According to PBE+SOC, CuPt-ordered InGaAs2 in R3m (-1% biaxial strain in the (0001) plane) (remark: doubtful: so small a gap may close between the k-points) has a calculated bandgap of 0.04 eV. In experiments on Ga0.5In0.5As (alloy), the band gap is 0.8 eV (polycrystal, 100 K, direct, n = 5e16 to 2.5e18 cm-3, photoconductivity).
According to r²SCAN, NiPd₂PtGe₄ in Pm has a calculated bandgap of 0.00 eV.